Computed values

HCl-covered tetragonal SrTiO$_3$(001), TiO$_2$-terminated, at 0.8 HCl per nm², starting from the bare surface, 1.21 nm² surface cell by r2SCAN+rVV10 => mean Bader charge per added hydrogen atom bonded to 1 O 0.59 e, average H–O bond length of added H bonded to 1 O 0.969 Å
initially bare α-Al2O3(1-102), after adsorbing 4.1 HBr per nm², 1.22 nm² cell by r2SCAN+rVV10 => mean Bader charge per added hydrogen atom bonded to 1 O 0.61 e, average H–O bond length of added H bonded to 1 O 0.998 Å